DFT results

4H-silicon carbide (space group P6_3mc), substitutional W impurity at the Si site (W_Si), 4H, Si(k) site, charge state +1, 1 unpaired electron
functional: r²SCAN
remark: rough, as its electronic state depends on the k-points
W self-force constant along the softest principal axis: 23.8 eV/Å²
on-site force constant of W along the intermediate principal axis: 28.7 eV/Å²
largest eigenvalue of the on-site force-constant matrix of W: 39.7 eV/Å²